According to r2SCAN meta-GGA, B8 BaO has a ΔH_f of -2.64 eV/atom. Measurements on BaO (Fm-3m) find a formation enthalpy of -553.5 kJ/mol, or -2.868 eV/atom. At the r2SCAN meta-GGA level, Co12Zn3InN3 (space group P4mm) shows a ΔH_f of 0.01 eV/atom. According to r2SCAN meta-GGA, ordered Pb13Te0.5Se13.5 (space group I4/mmm) has a ΔH_f of -0.63 eV/atom. According to r2SCAN meta-GGA, Ta2Si3As (space group Pmma) has a ΔH_f of -0.46 eV/atom. At the r2SCAN+rVV10 level, Bi31TcAs16TeS31 (space group Pm) shows a ΔH_f of -0.27 eV/atom. According to r2SCAN+rVV10, Ba2AgPb2AsTe3 (space group P-6m2) has a ΔH_f of -0.97 eV/atom. At the r2SCAN+rVV10 level, Mo2Re3O2N8H5 (space group Cm) shows a ΔH_f of -0.62 eV/atom. At the r2SCAN+rVV10 level, Fr2O (space group P-3m1) shows a ΔH_f of -1.15 eV/atom. At the r2SCAN meta-GGA level, Na23Nb8O32 (space group P1) shows a ΔH_f of -2.41 eV/atom. At the r2SCAN+U level, Fe4B6O13 (space group I-42m) shows a ΔH_f of -2.29 eV/atom. According to r2SCAN meta-GGA, Ra2ScPaO6 (space group Fm-3m) has a ΔH_f of -3.60 eV/atom. According to r2SCAN meta-GGA, YGeBO5 (space group C2/c) has a ΔH_f of -2.72 eV/atom. According to r2SCAN meta-GGA, GaSbO4 (space group I41md) has a ΔH_f of -1.80 eV/atom. At the r2SCAN meta-GGA level, Al12O17 (space group Cm) shows a ΔH_f of -3.12 eV/atom. At the r2SCAN meta-GGA level, La16Au24Al7I (space group Cm) shows a ΔH_f of -0.87 eV/atom. According to r2SCAN meta-GGA, Ta20N19 (space group R-3m) has a ΔH_f of -1.29 eV/atom. At the r2SCAN+rVV10 level, AgHgOF (space group Cmcm) shows a ΔH_f of -0.79 eV/atom. At the r2SCAN meta-GGA level, EuErRuH6 (space group F-43m) shows a ΔH_f of -0.60 eV/atom. According to r2SCAN meta-GGA, MgNi (space group P4/nmm) has a ΔH_f of 0.02 eV/atom. According to r2SCAN+U, Mg13Mn17O48 (space group P-1) has a ΔH_f of -2.24 eV/atom. According to r2SCAN meta-GGA, Ta6AlBi (space group I4/mmm) has a ΔH_f of -0.07 eV/atom. According to r2SCAN meta-GGA, La2CuAlO6 (space group P21/c) has a ΔH_f of -2.93 eV/atom. According to r2SCANh, chalcopyrite CuBSe2 (space group I-42d) has a ΔH_f of -0.23 eV/atom. According to r2SCAN meta-GGA, SmPd2Al3 (space group P6/mmm) has a ΔH_f of -0.90 eV/atom.